Calculated properties

α-cristobalite SiO₂(101) with 4.9 Q³ silanols/nm², Cl atom (in Cl2H2O2V; bonded to V) of the adsorbed product of the step O-VOCl2* + H2O → O-VCl2(OH)2* (earlier: VOCl3 binds at O-H and loses Cl as HCl), areal coverage of 0.61 per square nanometer / HSE06 ΔSCF on r²SCAN+rVV10 geometries (remark: not checked against measurements; the product may have lower forms) / ΔBE(Cl 2p3/2) vs. Cl bonded to V in VOCl₃(g) -0.94 eV
HfO₂(1̄11) (monoclinic, hydroxylated, 2.3 terminal OH nm⁻² + 2.3 bridging OH nm⁻²), Cl atom (bonded to Hf, and to Hf of the surface) of intact adsorbed HfCp2Cl2, areal coverage of 0.76 per square nanometer / r²SCAN ΔSCF on r²SCAN+rVV10 geometries (remark: not checked against measurements) / core-level Cl 2p3/2 binding-energy shift (relative to Cl bonded to Hf in gaseous HfCp2Cl2) -0.77 eV / initial-state part of the Cl 2p3/2 shift (relative to Cl bonded to Hf in gaseous HfCp2Cl2) 0.44 eV / final-state (screening) part of the Cl 2p3/2 shift (relative to Cl bonded to Hf in gaseous HfCp2Cl2) -1.21 eV